With G₀W₀@r2SCAN, with the vacuum from r2SCAN, we obtain for the (011̄) surface plane of triclinic ordered Ge₀.₁₈₇₅Si₀.₈₁₂₅ [P1, triclinic] an ionization energy (G0W0) of 5.57 eV and a G0W0 electron affinity of 4.32 eV.

Calculations on 1T-TaTe₂ [P3̄m1, trigonal] (nonmagnetic calculation) with r2SCAN+D4 yield a ΔHf of -0.4 eV per atom.

Calculations on Ac2HgS4 [I-42d] with HSE06 yield a calculated smallest valence-to-conduction band separation at the same k-point of 2.40 eV and a calculated energy gap including spin-orbit interaction of 2.40 eV.

Calculations on the (201) surface plane of orthorhombic La₃AuO [Pnma, orthorhombic] with r2SCAN yield a vacuum work function of 2.7 eV.